Calculated properties

At the r²SCAN with the coupling to phonons level, GaRu2V (#225) shows a Sommerfeld constant from r2SCAN with any spin-orbit coupling correction included of 1.38 mJ/(mol K²).